r²SCAN gives m-HfO$_{2}$ (P21/c) (film constrained in plane to the (101) net of the polar phase, biaxially strained by -3%, in its own energetically favored orientation) (remark: not checked against measurements; the monoclinic phase is strongly distorted) a ΔE relative to the polar Pca2_1 film of -26.6 meV per formula unit.
r²SCAN gives tetragonal (P42/nmc) ZrO2 with Y on 6.25% of the cation sites and compensating vacancies on 1.56% of the O sites (clamped to the polar phase's (001) plane at +2% biaxial strain, in its own lowest orientation, one quasi-random Zr30Y2O63 cell) (remark: the same calculation in r2SCAN+rVV10 missed its lab check; the tetragonal cell is distorted, and is tetragonal only on average) a ΔE relative to the polar Pca2_1 film of 1.4 meV per formula unit.
GGA-PBEsol gives oxygen-deficient ferroelectric o-phase HfO$_{2}$ (Pca2_1), uncompensated, O-site vacancy fraction 3.12% (coherent with the polar phase's (111) plane at -2% biaxial strain, in its own energetically preferred orientation, Hf$_{32}$O$_{62}$ simulation cell) (remark: not checked against measurements) a ΔE relative to the polar Pca2_1 film of -0.3 meV per formula unit.
r2SCAN+rVV10 predicts that antipolar orthorhombic (Pbca) ZrO$_{2}$ doped with 6.25 cat.% Sc, charge-compensated by oxygen vacancies on 1.56% of the O sites (epitaxially strained to the (001) plane of the polar phase at 0% biaxial strain, in its own lowest-energy orientation, single Zr$_{30}$Sc$_{2}$O$_{63}$ SQS) (remark: not checked against measurements) has a ΔE relative to the polar Pca2_1 film of -8.9 meV per formula unit.